Simulation summary

wurtzite AlN in P63mc, Be on Al's site next to Ti on Al's site, charge +1, spin 1/2, about Cs symmetry, nucleus: N with 3 Al at 1.89 Å, with the most spin by r2SCAN on HSE06 geometries → CQ(¹⁴N) 5.50 MHz, net unpaired spin inside the atomic Voronoi polyhedron 0.731 electrons
interfacial Zn in the Rh(111)/Al₂O₃(0001) coincidence interface (alpha polymorph of Al₂O₃, Al-terminated), A = 0.75 nm² per solute, coincidence lattice of 3:1 surface meshes, azimuthal rotation 30°, Al₂O₃ strained by -2.2% and -2.2% by RPBE (remark: the same calculation in r2SCAN missed its lab check; an idealized interface, with no sites tried inside the Al2O3; the cell's two interfaces act on each other across the thin layer) → Δ(2γ_int) per solute atom in the Rice-Wang model, solute on the Rh fracture surface (negative = embrittling) -0.27 eV
reaction Ru(Me-amd)2(CO)2* → Ru(Me-amd)2(CO)* + CO* on Ru(10-15) precovered with 5.9 CH3 per nm², 1.69 nm² cell, Me-amd: N,N'-dimethylacetamidinate by r2SCAN+rVV10//rev-vdW-DF2 (remark: the same calculation in rev-vdW-DF2 missed its lab check on clean surfaces' barriers; the saddle has no imaginary mode on a rigid slab; the layer rearranges into a higher form than its reference, and a lower one may exist; the search may have missed a lower arrangement of the layer) → transition-state energy referenced to the vapor-phase reactant -2.12 eV, TS energy shift, covered minus clean surface, gas-referenced 3.78 eV
reaction Sc(Me-amd)Cp2* → Sc(CH3NC(CH3)NCH2)Cp2* + H* on Al/Sc-terminated Al3Sc(111) precovered with 10.3 Sc per nm², 2.03 nm² cell, Me-amd: N,N'-dimethylacetamidinate by r2SCAN+rVV10//rev-vdW-DF2 (remark: the same calculation in rev-vdW-DF2 missed its lab check on clean surfaces' barriers; may include the slab's own magnetism; the program warned about an electronic state; an adsorbate's ring lies on the surface, and has nearly left its metal; an adsorbed state may be short-lived; it may split as it lands; further bonds break past the saddle) → barrier height from the adsorbed reactant to the transition state 0.01 eV
MoCp2Cl2 adsorbed on Mo(110) precovered with 14.3 Al per nm², A = 1.75 nm² by optB88-vdW//rev-vdW-DF2 (remark: the same calculation in rev-vdW-DF2 missed its lab check on clean surfaces; an adsorbed state may be short-lived; it may split as it lands; the clean surface was searched harder than the layer; it binds differently on the clean surface) → E_ads − E_ads(clean surface), positive if weaker 1.46 eV
SiC in P63mc, C vacancy at the C core of the basal 90° Shockley partial, 4H polytype, Burgers vector 1/3⟨1-100⟩, line along ⟨11-20⟩, glide plane (0001), core structure: glide set, with the single-period reconstruction, one defect per 12.3 Å of line by HSE06 on r2SCAN geometries (remark: not checked against measurements) → charge transition level ε(-1/-2) in the bulk, relative to the VBM 2.74 eV
hexagonal CdSe, manganese at an interstitial site (Mnᵢ), at the chemical-potential limit giving the lowest formation energy, Δμ(Mn) = -0.54 eV (elemental reference) by r2SCAN+rVV10 with HSE06 band edges (remark: a lower state may be missing; not checked against measurements) → E_form at the VBM (q = +2) -1.06 eV, E_form at the VBM (q = +1) 0.43 eV, energy of defect formation with the Fermi level at the gap centre 0.53 eV
zinc-blende GaAs, tantalum at an interstitial site (Taᵢ), charge +1, spin 1, about C3v symmetry, nucleus: Ga with 4 As at 2.44 to 2.48 Å, 4.75 Å from the atom with the most spin, mean of 3 alike by HSE06 → net unpaired spin inside the atomic Voronoi polyhedron 0.006 electrons, Nd↑ − Nd↓ in the atom's PAW sphere 0.002 electrons
anatase (TiO₂), substitutional nickel impurity at the titanium site (NiTi), charge +2, spin 1, about C2 symmetry, nucleus: Ti with 6 O at 1.87 to 2.37 Å, 2.37 Å from the atom with the most spin, mean of 2 alike by PBEsol on HSE06 geometries (remark: hardly checked against measurements for such a metal; a lower, rearranged state exists) → ⁴⁷Ti Fermi contact term a_iso 0.70 MHz, dipolar hyperfine constant T for ⁴⁷Ti (A∥ = a_iso + 2T) -0.04 MHz
Bi-doped diamond (Fd-3m) with [Bi] = 1.4×10²¹ cm⁻³ (0.781 at.% on C sites), periodically repeated neutral dopants, lattice constants fixed at the undoped r2SCAN values, no SOC by HSE06 on r2SCAN geometries (remark: not checked against measurements; its carriers are neither clearly free nor bound) → conduction band velocity normalized to the undoped band's at the level one electron per dopant would reach (corrected for the dopant array's band folding) 1.03, spectral weight of the unfolded conduction band at the level corresponding to one electron per dopant 76 %, Bi character of the conduction band at the Fermi level corresponding to one electron per dopant 5.4 %, percentage contribution of the replaced atom to the undoped conduction band, at the level it would fill to if each dopant gave one electron 0.8 %
a-InGaZnO (In:Ga:Zn = 3:2:1), Zn atom (bonded to 3 O; to 4 O without the defect; 2.55 Å from the defect) at an O vacancy holding one H (charge +1; as H on metal; the missing O was bonded to 1 In, 1 Ga and 2 Zn; nearest metals Ga at 1.9 Å, Zn at 2.3 Å, In at 2.5 Å, Zn at 2.6 Å and Ga at 3.2 Å) by r²SCAN (remark: not checked against measurements; a learned potential made the glass; includes a lasting rearrangement of the glass; without the cell's charged background, about 0.2 eV higher per unit of positive charge; with the core hole its sign may differ) → initial-state ΔBE(Zn 1s) vs. the Zn mean in the defect-free film 0.33 eV, initial-state ΔBE(Zn 1s) vs. the same atom without the defect 0.42 eV
interstitial H in amorphous In2O3 (in cells of 150 atoms), 150-atom supercell, sample 5 by DD-PBE0 (remark: a learned potential made the glass; the activation energy is too high, to judge by measurements on In-Ga-Zn oxides) → activation energy for long-range migration out of the deepest trap site, charge +1 1.27 eV
aqueous conversion of [Ge(C4H4O5)(OH)3]⁻ (trigonal bipyramidal, singlet, ligand bound by 1 alcohol O and 1 carboxyl O, protonated at carboxyl O) to [Ge(C4H3O5)(OH)2(H2O)]⁻ (octahedral, singlet, ligand bound by 1 alcohol O and 2 carboxyl O), balanced by liquid water; ligand, in any protonation state: L-malate by ωB97M-V/SMD//B3LYP-D4 with 12 explicit outer waters and a learned potential's vibrations (remark: not checked against measurements; unsure by about 10 kJ/mol) → change in standard Gibbs free energy at 25 °C 4.0 kJ/mol
HfO₂ (amorphous, 6.7 surface OH per nm²), N atom (in C6H19AlN3; bonded to 2 C and Al) of reacted Al(NMe2)3 (turned into C6H19AlN3 (with H from the slab, on Hf and O)), coverage = 0.84/nm2 by PBEsol ΔSCF on r2SCAN+rVV10 geometries (remark: its lab check passed, but had no case like this; one small patch, and a learned potential made the glass; other products may be lower) → N 1s core-level binding energy (CLBE, from the surface's pre-adsorption vacuum level, aligned to one measured peak) 403.30 eV
monoclinic ZrO₂ in P2₁/c, nitrogen at an interstitial site (Nᵢ), total magnetic moment 1 μB for q = -2 and 0 μB for q = -3 by r²SCAN (remark: one charge is never the lowest (negative U); such values missed their lab check) → Franck–Condon energy EFC in final charge state -2, from the ground-state geometry of initial charge state -3 1.52 eV, electron–phonon coupling strength (Huang–Rhys factor) in charge state -2, from the geometry of charge state -3 54, effective phonon energy ħΩ in charge state -2, along the -2/-3 configuration coordinate 25 meV, Franck–Condon energy EFC in final charge state -3, from the ground-state geometry of initial charge state -2 1.60 eV, electron–phonon coupling strength (Huang–Rhys factor) in charge state -3, from the geometry of charge state -2 54, effective phonon energy ħΩ in charge state -3, along the -2/-3 configuration coordinate 26 meV
a-In-Zn-O (cation ratio In:Zn = 2:1), In atom (bonded to 5 O at 2.02 to 2.24 Å), undefected host, quenched structure no. 8 by r²SCAN (remark: such values missed their lab check, which had only other elements; a learned potential made the glass) → ¹¹⁵In NQCC (C_Q) 352 MHz, ηQ 0.63
the gas-phase dissociation Ni(OH)(dmamp) → Ni(OH) + dmamp, dmamp: 1-dimethylamino-2-methyl-2-propoxo by r2SCAN-D4//ωB97X-D3(BJ) (remark: not checked against measurements; the double hybrid and the other functionals disagree) → 0 K bond dissociation energy 4.45 eV
gas-phase adduct of Hf(NH₂)I₃ with NH₃ preceding protonolysis to Hf(NH₂)₂I₂ and HI, calculated as a singlet by ωB97M-V//ωB97X-D3(BJ) (remark: not checked against measurements) → ΔH(298 K) relative to separated reactants -93.9 kJ/mol
gas-phase oxidative addition Ru(C2H5)Cp(CO) + HBr → RuH(C2H5)CpBr(CO) by PW6B95-D3(BJ)//ωB97X-D3(BJ) (remark: the same calculation in ωB97M-V missed its lab check on transition metals' reaction enthalpies; a species has a lower, rearranged form) → enthalpy of reaction at 298 K -58.5 kJ/mol
O vacancy decorated with H and F near the interface of amorphous HfO₂ on amorphous SiO₂, 0.3 angstroms inside the HfO₂ (amorphous) from interface 1 by r²SCAN (remark: one site in one model; a metastable level in HSE06; the glass itself may hold the carrier; the same calculation in HSE06 missed its lab check) → +2/+1 trap level above the valence band edge of amorphous HfO₂ 3.85 eV, +1/0 trap level above the valence band edge of amorphous HfO₂ 0.37 eV
first transition state in the aqueous oxidation of the Si-H bond of Si(OH)3-H by H2O2 with HF, 3 further explicit waters, etchant at 1 mol/L, its parts already together, multistep oxidation; at this point: Si-O forms and H transfer by B3LYP-D4/C-PCM → Si–H distance to the leaving group 1.473 Å, absolute value of the imaginary frequency 532 cm⁻¹, Si-O distance (forming bond) 1.959 Å, angle of the bond being formed to the leaving-group bond 86 °
GaN (0001) slab carrying 0.75 Cl per top Ga, reaction Ga* + Cl* + HCOOH(g) → Ga(HCOO)* + HCl(g) at a top Ga atom (originally bonded to 3 N and 2 Cl), cell area 1.05 nm² by HSE06-D3(BJ)//r2SCAN+rVV10 (remark: not checked against measurements; the polar slab has an unscreened field) → reaction energy of the ligand's uptake -0.52 eV
a-In-Ga-O (cation ratio In:Ga = 1:1), O atom (bonded to 3 In and 1 Ga; 2.49 Å from the defect) at an O vacancy holding one H (charge -1; as H on metal; the missing O was bonded to 3 In and 1 Ga; nearest metals In at 1.6 Å, Ga at 1.7 Å, In at 2.4 Å, In at 2.4 Å and Ga at 3.6 Å) by r²SCAN (remark: such values missed their lab check; a learned potential made the glass; metals trap two of the electrons, and in HSE06 such forms are almost never as stable as charge +1; the sign means little, as η is near 1) → nuclear quadrupole coupling constant C_Q of ¹⁷O 3.31 MHz, ηQ 0.97
wurtzite ZnO, sulfur–sulfur complex (SO–SO), q = +1, S = 1/2, approximate Cs symmetry by DD-PBE0 on HSE06 geometries (remark: this charge is never the stable one) → integrated spin density summed over all O sites 0.19 electrons, integrated spin density summed over all S sites 0.69 electrons, integrated spin density summed over all Zn sites 0.12 electrons